Computed values

We ran r2SCAN+rVV10 on Y2Zn2Al (100) in P4/mbm (film thickness 10.4 Å) and found that its γ_surf is 1.4 J/m^2.

We ran rev-vdW-DF2 on NbMo5Pt2 in P-4m2 and found that its DOS within ~0.4 eV of E_F is 1.060 states/eV per atom.

We ran DFT (r2SCAN) on Cl on the S site (3-fold site) in Hf5S8 in R-3m (substituted fraction x = 1/16) and found that its DOS within ~0.4 eV of E_F is 0.322 states/eV per atom.

We ran optB88-vdW on LaPtPdIn (11-20) in P-6m2 (film thickness 9.2 Å) and found that its DOS within ~0.2 eV of E_F is 0.603 states/eV per atom.

When Ca2AuGa in P4/mmm is calculated with DFT (PBEsol), the cell length a is 3.569 Å, the c lattice constant is 7.300 Å, the ρ_calc is 6.193 g/cm³, the average nearest-neighbour interatomic distance is 3.099 Å and the separation of the closest pair of atoms is 3.082 Å.

We ran MACE-MPA-0 (machine-learned potential) on Ca2ScO3 (001) in Immm (film thickness 14.8 Å) and found that its γ_surf is 0.5 J/m^2.

We ran hybrid DFT (HSE06) on N substituting for O (site 4 of 4) in NaFeSO4F in P-1 (1 in 16) and found that its total spin magnetic moment of the cell is 1 Bohr magnetons and its maximum local spin moment is 4.060 Bohr magnetons.

We ran DFT (LDA) on a neutral Tl vacancy defect in LaHg2Tl in Fm-3m (supercell of 32 atoms) and found that its DOS within ~0.4 eV of E_F is 0.452 states/eV per atom.

We ran rev-vdW-DF2 on W4ZrTiMo2S16 in Amm2 and found that its formation energy from the elements is -1.1 eV atom⁻¹.

When a (010) film of La2C2O (about 9 Å thick (on the ordered crystal's own axes)) is calculated with TM, the DOS within ~0.2 eV of E_F is 0.267 states/eV per atom.

When Sc6AlN7 in C2/m is calculated with r2SCAN+D3(BJ), the formation energy from the elements is -2.1 eV atom⁻¹.

When Rb5H3Cl2 (010) in C2/m (film thickness 4.3 Å) is calculated with DFT (PBEsol) (remark: doubtful: the cells may differ in a second way, such as a distortion that only some of them made, so their differences needn't come from the stated change), the theoretical energy gap is 2.9 eV.

We ran DFT (PBEsol) on a neutral Ge-on-Au antisite (next to 6 Sb) in Au4GeSb3 in Pm-3m (supercell of 32 atoms) (remark: doubtful) and found that its DOS within ~0.4 eV of E_F is 0.468 states/eV per atom.

When NiHfAs2 (001) in Pnma (film thickness 6.5 Å) is calculated with DFT (r2SCAN), the work function φ is 5.0 eV.

When a neutral Sc-on-Ga antisite (next to 5 Ga, 5 Ni and 2 Sc) in ScNi5Ga7 in C2 (26-atom cell) is calculated with hybrid DFT (HSE06), the DOS within ~0.4 eV of E_F is 0.344 states/eV per atom.

We ran hybrid DFT (HSE06) on TaV2Ir3Rh3Co3 in P-1 and found that its average volume per atom is 13 A^3/atom.

We ran PET-OMat-S (machine-learned potential) on CoPt4 in R-3m and found that its bulk modulus B is 218 GPa.

We ran DFT (r2SCAN) on BaAgCrTe3 (010) in P21/m (film thickness 8.5 Å) and found that its maximum local spin moment is 3.390 Bohr magnetons.

We ran HSE12 on a neutral Ti-on-Co antisite in TiCoSn in P63/mmc (36-atom cell) and found that its DOS within ~0.4 eV of E_F is 0.451 states/eV per atom.

We ran r2SCAN+D3(BJ) on a neutral Cl self-interstitial in Cs2RhF4Cl2 in I4/mmm (supercell of 36 atoms) and found that its total spin magnetic moment of the cell is 3 Bohr magnetons and its maximum local spin moment is 0.635 Bohr magnetons.

When Rh2CuAl8 in C2/m is calculated with OFR2, the DOS within ~0.4 eV of E_F is 0.295 states/eV per atom.

We ran DFT (PBEsol) on K2SrZn2S4 in C2/m and found that its average electron effective mass is 0.28 mₑ.

When a neutral Ga vacancy in MgPd2Ga in Fm-3m (32-atom cell) is calculated with DFT (LDA), the DOS within ~0.4 eV of E_F is 0.422 states/eV per atom.

When CdZn4S5 (010) in Imm2 (film thickness 9.6 Å) is calculated with PET-OMAD-S (machine-learned potential), the γ_surf is 0.5 J/m^2.